## Ti4GeSb7 (Pm), neutral Sb vacancy (site 3 of 7), 24-atom cell
DFT (LDA) results
average DOS within approximately ±0.4 eV of the Fermi level: 0.569 states/eV per atom

## ordered Sn₀.₂₅Ge₀.₇₅(001) surface (Cmcm), 4.2 Å film, hydrogen-capped
optB88-vdW results
calculated min. direct gap: 1.726 eV